- M-phase (P21/c) Hf<sub>0.5</sub>Zr<sub>0.5</sub>O<sub>2</sub> (011) film with 8 layers of metal ions and vacuum on both sides, Hf and Zr in alternate planes, at +1.5% biaxial strain, bare: r2SCAN+rVV10 (remark: this method missed its lab check) change from the bulk in the spacing between cation layers 7 and 8 (counted from the face with the higher vacuum level) -20.3 %
- freestanding HfO<sub>2</sub> membrane with (001) faces and 8 cation layers, derived from the polar oIII polymorph (Pca2_1), polar axis c, with 1 × (OH⁻ added on the positive face and H⁺ added on the negative face) per 26 Å² cell: r2SCAN+rVV10 (remark: not checked against measurements) change from the bulk in the spacing between cation layers 7 and 8 (counted from the polarization's positive face) -1.3 %
- freestanding ZrO<sub>2</sub> membrane with (111) faces and 8 cation layers, derived from the polar oIII polymorph (Pca2_1), polar axis c, with 1 × (OH⁻ added on the positive face and H⁺ added on the negative face) per 46 Å² cell: r2SCAN+rVV10 (remark: not checked against measurements) change from the bulk in the spacing between cation layers 7 and 8 (counted from the polarization's positive face) -0.4 %